DFT results

When TiGaSi [Cmcm, No. 63] (face: (0 1 0), rich: Ga) is calculated with r²SCAN, the γ_(010) (most stable termination, Ga-rich limit) is 1.13 J m-2 and the (010) work function (most stable termination, Ga-rich limit) is 3.99 eV.